Simulation summary

Si(100)-(2×1), with one H on each dimer atom, band of the Ru-C stretch of CH bonded to two C and Ru (the higher in wavenumber of 2 such; one mode per cell) at the reacting site after the step Si-H* + RuCp2 → Si-Ru(C5H5)* + CpH, 1.2 nm² cell by rev-vdW-DF2 (remark: not checked against measurements; the product may have lower forms) -> integrated IR absorption intensity per cell, polarised along the surface normal 0.0 km/mol
a-SiO2 (4.1 OH/nm²), band of the antisymmetric C-H stretch of CH3 bonded to N (the higher in wavenumber of 2 such; 3 modes per cell) at the reacting site before the step O-H* + O-Hf(NEtMe)3* → (O)2Hf(NEtMe)2* + HNEtMe (earlier: Hf(NEtMe)4 binds at O-H and loses NEtMe as HNEtMe), 1.5 nm² surface cell by r2SCAN+rVV10 (remark: not checked against measurements; one small patch, and a learned potential made the glass) -> integrated IR absorption intensity per cell, polarised along the surface normal 5.1 km/mol